Calculated properties

With DFT (r2SCAN), we obtain for hafnium monosulfide (HfS) (No. 109) (under biaxial strain of -2% in the (001) plane) an elastic strain energy of 14.55 meV per atom and a half-trace of the in-plane stress tensor (compression negative) of -7.003 GPa.
With hybrid DFT (HSE06), we obtain for NiCN2 (Cmcm) a formation energy per atom of -0.08 eV atom⁻¹.
Calculations on TaNbAsP (No. 25) with DFT-PBEsol (remark: without LO-TO splitting) yield a highest Γ-point phonon frequency of 384 cm^-1.
With EAM (force field), we obtain for the Mo-Ni-Al compound MoNiAl2 (No. 225) (under biaxial strain of +2% in the (001) plane) an elastic strain energy of -3.845 meV per atom and a half-trace of the in-plane stress tensor (compression negative) of -1.533 GPa.
With hybrid DFT (HSE06), we obtain for Mg5SSe4 (No. 139) (remark: without LO-TO splitting) a highest Γ-point phonon frequency of 325 cm^-1.
With PET-OMat-S+D3(BJ) (machine-learned potential), we obtain for zinc mercury selenide (ZnHgSe2) (No. 8) a bulk elastic modulus of 53 GPa.
With HISS, we obtain for AgTeF6 (No. 225) (under biaxial strain of +1.6% in the (111) plane) an atomic volume of 20.8 Å³ per atom.
Calculations on Ruddlesden-Popper barium orthostannate (+1% strain along the [001] axis, no transverse cell relaxation) with GW (G0W0@HSE06) yield a calculated minimum direct band gap of 5.349 eV.